Computed values

Compound  Space group  Case  Method  Remark  Surface energy [J/m²]
Cl7CsMo3  P-31c  (10-13) face  r²SCAN+rVV10  perhaps lowered by a distortion  0.21
Zr6NiSn2  P-62m  (11-20) surface, no spin  r2SCAN meta-GGA  -  1.67
N4TaY3  Cmmm  (201) face  DFT (PBEsol)  -  1.20
Ba4InI3  P2/c  (021) surface  r²SCAN+rVV10  -  0.40
K4CaBr6  R-3c  (11-20) surface  r²SCAN+rVV10  -  0.21
OsZr  Pm-3m  (110) face  DFT-LDA  -  2.65
MoRh16Pt7  Cm  (021) surface  r2SCAN meta-GGA  -  2.50
CuLaSb2  P4/nmm  (201) face  r2SCAN meta-GGA  perhaps lowered by a distortion  0.83
AsCa2I  R-3m  (0001) face, same orientation, cut at a different position  r2SCAN meta-GGA  may be polar  0.83
Al3NZr5  P6_3/mcm  (21-30) face  r2SCAN meta-GGA  -  1.92
AlMg3Rh2  Fd-3m  (111) face  r2SCAN meta-GGA  -  1.21
Ag4In3Na2  P-3m1  (01-11) face  r2SCAN meta-GGA  -  0.50